## Zr6CoAs2 (space group P-62m)
r2SCAN meta-GGA results
As NQCC (absolute value): 10.1 MHz
position of the highest-frequency peak in the arsenic NQR spectrum: 5.06 MHz

## monoclinic Cs₂ZnNp₂S₆ (space group C2/m, #12)
r²SCAN+rVV10 shifted to the HSE06 gap results
calculated onset energy in excess of the band gap Eg: 0.01 eV
optical absorption edge at 10 μm⁻¹ (direct transitions only): 3.34 eV
direct-transition absorption coefficient α(589 nm): 0.00 per μm
limiting efficiency of a 0.5-micrometre-thick solar cell based on the direct absorption spectrum: 12.8 %

## Tm2Ru3Ge5 (space group Ibam)
r2SCAN meta-GGA results
ε″ (interband, 3 eV): 16
ε″ (interband, 5 eV): 12

## Sc4ZrGa5 (space group P4/mmm)
r2SCAN meta-GGA results
mean Sc Bader volume: 12.3 Å³
mean Zr Bader volume: 16.6 Å³
mean Ga Bader volume: 24.0 Å³

## NaCl-type AgF
r2SCAN meta-GGA results
unscreened plasma frequency: 0.48 eV
root-mean-square Fermi velocity: 1.79 ×10⁵ m/s
product of resistivity and mean free path: 494 ×10⁻¹⁶ Ω m²

## SbICl8 (space group P41)
r²SCAN+rVV10 results
Vzz(Sb): -6.74 ×10²¹ V/m²
ηQ(Sb): 0.42
Sb NQCC (absolute value): 88.5 MHz
position of the highest-frequency peak in the antimony NQR spectrum: 25.7 MHz
Vzz(I): -174 ×10²¹ V/m²
ηQ(I): 0.10

## monoclinic C₄H₁₆In₂N₂S₇Sb₂ (space group C2/c, #15)
r²SCAN+rVV10 results
Vzz(N): -1.68 ×10²¹ V/m²
ηQ(N): 0.99
N NQCC (absolute value): 0.828 MHz
position of the highest-frequency peak in the nitrogen NQR spectrum: 0.825 MHz
Vzz(In): 3.85 ×10²¹ V/m²
ηQ(In): 1

## hexagonal LaCuGa (space group P6̄m2, #187)
r2SCAN meta-GGA results
R at λ = 450 nm: 50 %
R at λ = 550 nm: 47 %
R at λ = 633 nm: 56 %
R at λ = 650 nm: 58 %